* MgN$_4$Ti$_3$ [C2/m, no. 12]: r2SCAN meta-GGA density 4.87 g/cm³, energy above competing phases -2 meV/atom, cohesive energy 6.13 eV/atom, states at Fermi level 0.30 per eV per atom
* Zr4BN [Imma], compare: mixture: BEEF-vdW formation energy in BEEF-vdW -0.785 eV per atom, spread of the formation energy over BEEF-vdW's ensemble 0.103 eV per atom, spread of the energy above the mixture of its competing phases 39 meV per atom, share of the ensemble in which it lies below the mixture of its competing phases 5 %